Calculated properties

PBEsol gives ordered AgPbBr0.5Cl2.5 (Cm, monoclinic) a ρ_calc of 4.591 g/cm^3, an avg. NN distance rNN of 2.660 Å, an a-axis lattice constant of 11.21 Å, a unit cell dimension b of 8.638 Å, a c of 7.165 Å and a β (conventional cell) of 112.4 °.

PBEsol predicts that ordered Sr0.5Ca0.5Ru2P2 (Cmmm, orthorhombic) has a density of states within about 0.4 eV of the Fermi energy of 0.316 states/eV per atom, a G_VRH of 74.97 GPa, an E_VRH of 177.3 GPa, a frequency of the highest optical mode at Γ in the computed cell of 417.2 1/cm, an enthalpy of mixing ΔH_mix from the I4/mmm end members SrRu2P2 and CaRu2P2 of 16.28 meV per atom and a VRH Poisson's ratio of 0.182.

HSE03 predicts that ordered In0.4Ga0.6P0.6As0.4 (R3m, rhombohedral) ((11-20) plane strained biaxially by +1.5%) has a calculated minimum vertical band gap of 0.502 eV, an E_strain of 5.001 meV per atom and an average in-plane stress (tensile positive) of 2.224 GPa.

AM05 gives MgHfZnGa (Pmmm, orthorhombic) a density of states within about 0.2 eV of the Fermi energy of 0.337 states/eV per atom and a Fermi velocity averaged over the Fermi surface of 6.340 10⁵ m/s.